DFT results

crystal, case, functional, remark, result
substitutional N on the O site in amorphous In-Ga-O (In:Ga = 1:2), "oxygen position formerly bound to one gallium (1.78 Å) and two indium atoms (2.05, 2.12 Å)", HSE06 (relaxed in HSE06), "a learned potential made the glass; not checked against measurements, and a related check on crystals missed; one site in one model; includes a lasting rearrangement of the glass", donor level (1+/0) below E_c 2.05 eV; transition level (1+/1−) above E_v 1.60 eV; donor level (1+/0) above E_v 0.79 eV
interstitial O2 in an amorphous In–Ga–Zn oxide with atomic ratio In:Ga:Zn = 10:1:1, "void-adjacent site where it sits as triplet O2 in charge state 0, one O not bonded to any metal, the other bonded to In at 2.43 Å", r²SCAN, "a learned potential made the glass; not checked against measurements, and a related check on crystals missed; one site in one model", transition level (0/2−) below E_c 0.07 eV; acceptor level (0/1−) below E_c 0.23 eV; double acceptor level (1−/2−) below E_c -0.09 eV